With r²SCAN, we obtain for hexagonal Na3Ba3AsSb2(10-10) in P-62m (14.4 Å film) an ionization potential of 2.87 eV.

Calculations on orthorhombic BiInSe3(100) in Pnma (9.8 Å film) with PBEsol+D3(BJ) yield an ionization potential of 5.79 eV.

Calculations on monoclinic ordered Cd0.4Hg0.4Zn0.2S(010) in Cm (6.1 Å film) with PBEsol yield an ionization potential of 5.75 eV.

With HISS+SOC, we obtain for monoclinic ordered Ga0.6Al0.4As0.6Sb0.4(010) in Cm (6.2 Å film) an ionization potential of 5.54 eV.

With HSE06, we obtain for the (100) surface of Li2MgTiO4 in I-4m2 (10.1 Å film) an ionization potential of 6.63 eV.

With r²SCAN, we obtain for cubic Rb2AgRhCl6(110) in Fm-3m (10.5 Å film) an ionization potential of 6.22 eV.

With HSE06, we obtain for monoclinic KAlS2(001) in C2/c (7.6 Å film) an ionization potential of 6.22 eV.

With PBEsol, we obtain for monoclinic Sn2Si5(100) in C2/m (16.4 Å film, hydrogen-capped) an ionization potential of 4.37 eV.